When Zr–O bond cleavage in Zr(OH)3-OZr(OH)3 (a cluster model of ZrO2) by HCl in aqueous solution (3 additional explicit water molecules, 1 M preassociated etchant, incoming ligand binds to the metal first) is calculated with B3LYP-D4/C-PCM (remark: this method missed its lab check; the metal has fewer neighbors than in many solids, so may react far more easily than its film; the metal may hold too few waters; ωB97M-V's barriers on metals are below measured ones; forms with a further bridge, which can be much lower, were left out), the Gibbs energy rise at 25 °C (between the two points that set ωB97M-V's barrier) is 46.0 kJ/mol.
When aqueous Si-O scission with OH⁻ as the etching species (Si(OH)F2-OSi(OH)3 cluster for SiO2) (plus 3 explicit H2O, etchant conc. 1 M, proceeding associatively) is calculated with B3LYP-D4/C-PCM (remark: this method missed its lab check), the Gibbs energy rise at 25 °C (between the two points that set ωB97M-V's barrier) is 51.8 kJ/mol.
When the aqueous cleavage of the Si-Si bond of SiH(OSiH3)2-SiH3 (a cluster model of silicon's native oxide) by water (in neat water with 3 additional explicit waters, associative route) is calculated with B3LYP-D4/C-PCM (remark: this method missed its lab check), the Gibbs energy rise at 25 °C (between the two points that set ωB97M-V's barrier) is 116.5 kJ/mol.
When the aqueous cleavage of the Zn-O bond of Zn(OH)(H2O)2-OZn(OH)(H2O)2 (a cluster model of an oxide of In, Ga, Zn or Sn, such as IGZO or ITO) by HO2⁻ (keeping its O-O bond) (explicit solvation by 3 further H2O, 1 mol dm⁻³ etchant, mechanism in which the metal first coordinates the new ligand) is calculated with B3LYP-D4/C-PCM (remark: this method missed its lab check; the metal has fewer neighbors than in many solids, so may react far more easily than its film; the metal may hold too few waters; ωB97M-V's barriers on metals are below measured ones; forms with a further bridge, which can be much lower, were left out), the Gibbs energy rise at 25 °C (between the two points that set ωB97M-V's barrier) is 25.9 kJ/mol.
We ran B3LYP-D4/C-PCM on the aqueous cleavage of the Si-N bond of Si(OSi(OH)3)(OH)2-NHSiH3 (a cluster model of nitride with silica on it) by HF (3 further explicit waters, etchant at 1 mol/L, associative path) (remark: this method missed its lab check; ωB97M-V's Si-N barriers are far below those from measured etch rates) and found that its Gibbs energy rise at 25 °C (between the two points that set ωB97M-V's barrier) is 33.2 kJ/mol.
We ran B3LYP-D4/C-PCM on the aqueous cleavage of the Si-O bond of Si(C2H5)(OH)2-OSiH3 (a cluster model of a low-k film or a silane's monolayer) by water (in neat water with 3 additional explicit waters, associative route) (remark: this method missed its lab check) and found that its Gibbs energy rise at 25 °C (between the two points that set ωB97M-V's barrier) is 116.4 kJ/mol.
We ran B3LYP-D4/C-PCM on the aqueous cleavage of the Si-C bond of Si(OH)3-CH2SiH3 (a cluster model of SiC or SiCO) by OH⁻ with N(CH3)4⁺ (3 additional explicit water molecules, 1 M preassociated etchant, associative pathway) (remark: this method missed its lab check) and found that its Gibbs energy rise at 25 °C (between the two points that set ωB97M-V's barrier) is 131.6 kJ/mol.
We ran B3LYP-D4/C-PCM on the aqueous cleavage of the Si-O bond of SiF3-OSi(CH3)3 (a cluster model of a silylated oxide or low-k film) by water (helped by H3PO4) (plus 3 explicit H2O, etchant conc. 1 M, proceeding associatively) (remark: this method missed its lab check) and found that its Gibbs energy rise at 25 °C (between the two points that set ωB97M-V's barrier) is 52.8 kJ/mol.
We ran B3LYP-D4/C-PCM on the aqueous cleavage of the B-O bond of [B(OH)2F-OSiH3]⁻ (a cluster model of borosilicate glass) by acid hydrolysis with H3O⁺ (3 additional explicit water molecules, 1 M etchant, dissociative pathway) (remark: this method missed its lab check) and found that its Gibbs energy rise at 25 °C (between the two points that set ωB97M-V's barrier) is 33.1 kJ/mol.
We ran B3LYP-D4/C-PCM on the aqueous cleavage of the Si-O bond of Si(OSiH3)2(CH3)-OSiH3 (a cluster model of a low-k organosilicate) by HO2⁻ (keeping its O-O bond) (plus 3 explicit H2O, etchant conc. 1 M, proceeding associatively) (remark: this method missed its lab check) and found that its Gibbs energy rise at 25 °C (between the two points that set ωB97M-V's barrier) is 64.7 kJ/mol.
We ran B3LYP-D4/C-PCM on aqueous-phase B–N bond scission by HF + H3O⁺ in the SiBN model cluster B(OH)2-NHSiH3 (3 additional explicit water molecules, 1 M preassociated etchant, associative pathway) (remark: this method missed its lab check) and found that its Gibbs energy rise at 25 °C (between the two points that set ωB97M-V's barrier) is 35.1 kJ/mol.
When aqueous-phase Si–Cl bond cleavage by H2O in a SiH2(SiH3)–Cl cluster representing silicon after halogen etching (in neat water with 3 additional explicit waters, associative route) is calculated with B3LYP-D4/C-PCM (remark: this method missed its lab check; rough, as its top isn't a saddle), the Gibbs energy rise at 25 °C (between the two points that set ωB97M-V's barrier) is 25.7 kJ/mol.
When F⁻ attack on Si(OH)3-CH2SiH3 (a cluster representing SiC or SiCO) with Si–C cleavage in water (plus 2 explicit H2O, etchant conc. 1 M, proceeding associatively) is calculated with B3LYP-D4/C-PCM (remark: this method missed its lab check), the Gibbs energy rise at 25 °C (between the two points that set ωB97M-V's barrier) is 144.8 kJ/mol.
We ran B3LYP-D4/C-PCM on the reaction of H3O⁺(aq) with the SiCN model cluster Si(OH)3-NHSi(CH3)3 that hydrolyzes the Si–N bond (plus 3 explicit H2O, etchant conc. 1 M, proceeding associatively) (remark: this method missed its lab check; ωB97M-V's Si-N barriers are far below those from measured etch rates) and found that its Gibbs energy rise at 25 °C (between the two points that set ωB97M-V's barrier) is 52.4 kJ/mol.
When the aqueous cleavage of the Si-N bond of Si(OH)3-N(CH3)2 (a cluster model of SiCN) by F⁻ (3 further explicit waters, etchant at 1 mol/L, associative path) is calculated with B3LYP-D4/C-PCM (remark: this method missed its lab check; ωB97M-V's Si-N barriers are far below those from measured etch rates), the Gibbs energy rise at 25 °C (between the two points that set ωB97M-V's barrier) is 51.6 kJ/mol.
We ran B3LYP-D4/C-PCM on the aqueous cleavage of the Ti-O bond of Ti(OH)2F-OTi(OH)3 (a cluster model of TiO2) by H2O2 (keeping its O-O bond) (3 further explicit waters, etchant at 1 mol/L, a path on which the metal first binds the new group) (remark: this method missed its lab check; the metal has fewer neighbors than in many solids, so may react far more easily than its film; the metal may hold too few waters; ωB97M-V's barriers on metals are below measured ones; forms with a further bridge, which can be much lower, were left out) and found that its Gibbs energy rise at 25 °C (between the two points that set ωB97M-V's barrier) is 40.2 kJ/mol.